Within r²SCAN with HSE06 band edges, Ca vacancy in CaAlSiO4F (C2/c) is found to have a number of unpaired electrons (q = -1) of 1 and a number of unpaired electrons (q = -2) of 0.00.
Within r²SCAN with HSE06 band edges, cerium replacing magnesium (Ce$_\text{Mg}$) in MgHfN$_2$ (I4$_1$/amd) is found to have a transition level ε(+2/+1) measured from the VBM of 1.77 eV, a transition level ε(+2/+1) measured down from the CBM of 0.01 eV, a transition level ε(+1/0) measured from the VBM of 1.78 eV and a donor ionization energy (+1/0) of 0.00 eV.